DFT results

| crystal | space group | system | method | remark | result |
|---|---|---|---|---|---|
| TaS<sub>2</sub> | R-3m | Pt<sub>Ta</sub>, with 25% platinum | optB88-vdW | - | density of states within about 0.4 eV of the Fermi energy 0.392 states/eV per atom |
| SnSi<sub>8</sub>C | Cm | - | PET-MAD-S 1.6 (machine-learned potential) | - | formation enthalpy 0.20 eV atom⁻¹ |
| TiNbRu<sub>2</sub> | P4/mmm | - | DFT (PBEsol) | - | lowest optical phonon frequency at Γ (imaginary shown as negative) 56.40 cm^-1 |
| SnS2 | R-3m | sheet, 1 layer | r2SCAN+rVV10 | - | conduction-band effective mass 0.37 m_e |
| ordered Ti<sub>5</sub>Ge<sub>1.5</sub>Si<sub>1.5</sub> | Amm2 | V<sub>Ti</sub> (q = 0) (next to 2 Ge, 3 Si and 10 Ti), 32-atom simulation cell | DFT (PBEsol) | - | density of states within about 0.4 eV of the Fermi energy 0.719 states/eV per atom |
| Nb<sub>5</sub>Te<sub>4</sub> | I4/m | Na<sub>Nb</sub> (12-fold site), 1 out of 15 | rMS-RPBEl | doubtful: it includes the strain energy of another functional's geometry | substitution energy 2.41 eV |
| Cu2SnS3 | Cmc21 | (100) surface, 11.4 Å film | HSE06 hybrid DFT | - | conduction band minimum below the vacuum level 4.32 eV |
| RbAlO<sub>2</sub>(110) surface | I-42d | 15.8 Å thick film | DFT-LDA | doubtful: it includes the strain energy of another functional's geometry | surface energy γ 1.34 J/m^2 |
| W4CoCuAl10 | Pmmm | Ge substituting for Al (next to 6 Al, 1 Co, 1 Cu and 4 W), 5% Ge | DFT (PBEsol) | - | density of states within about 0.4 eV of the Fermi energy 0.388 states/eV per atom; spin polarization near the Fermi level -38.69 %; total magnetic moment per cell 3.053 Bohr magnetons; maximum atom-resolved spin moment 1.329 Bohr magnetons |
| CoCu<sub>3</sub>Sn<sub>6</sub> | P2<sub>1</sub>/c | - | PET-OMat-S (machine-learned potential) | without LO-TO splitting | highest optical phonon frequency at Γ 240 cm^-1 |
| TiSi<sub>6</sub>C<sub>7</sub> | Imm2 | B<sub>C</sub> (site 2 of 4), with 14.3% boron | r2SCAN meta-GGA | - | unit-cell edge length a 3.091 Å; cell length b 22.14 Å; c-axis lattice parameter 4.526 Å; avg. dopant–NN distance (4 neighbors) 2.021 Å; per-atom volume change ΔV/V<sub>0</sub> 3.258 % |
| BaAg<sub>2</sub>Ge<sub>2</sub>(100) surface | I4/mmm | 4.6 Å thick film | optPBE-vdW | - | vacuum work function 3.57 eV |